* black dioptase (CuSiO3) in R-3, (10-11) surface: r2SCAN+U surface formation energy 0.68 J/m^2
* Y3GaN in Pm-3m, (100)-oriented surface: r2SCAN+rVV10 surface formation energy 1.30 J/m^2
* YInS3 in Pnma: DFT-r2SCAN volume 22.1 Å^3/atom
* YCu2O4 in C2/c, (111)-oriented surface: PET-MAD, on structures that it relaxed and DFT didn't (remark: on (111), with the saddle 0.09 eV below the gas) energy barrier for dissociating gaseous H2 on the surface from a machine learning force field (MLFF), with structures optimised by the same model 0.00 eV
* Zr2ON2 in C2/m, Pb on Zr's site: the study of a defect (r2SCAN, against HSE06's band edges) defect formation energy at mid-gap under the most favorable growth conditions 3.93 eV
* NiIrP in Pnma: DFT-r2SCAN calculated E_gap 0.00 eV
* pyrite-type AuSb2, (100)-oriented surface: DFT-r2SCAN Ead of O using r²SCAN 1.005 eV, r2SCAN-calculated adsorption energy E_ads for OOH 3.86 eV, r2SCAN adsorption energy of O relative to that of OOH -2.86 eV
* Fe5B6 in Cmmm: DFT-r2SCAN largest site-resolved magnetic moment 1.90 μB, saturation magnetization 1.22 T, magnitude of the spin polarization at the Fermi level 44 %, energy of the lowest non-ferromagnetic order relative to the ferromagnetic state 7 meV per magnetic atom